rev-vdW-DF2 predicts that the reaction Mo((CH3)3CN)2* → Mo((CH3)3CN)* + (CH3)3CN* on Mo/N-terminated β-Mo2N(001) has a Mo-N distance in the transition state (breaking bond) of 2.80 Å, a magnitude of the transition state's imaginary frequency (rigid slab) of 84 cm-1, a net Bader charge on the adsorbate in the transition state of -1.09 e and a zero-point correction to the forward barrier of -0.03 eV.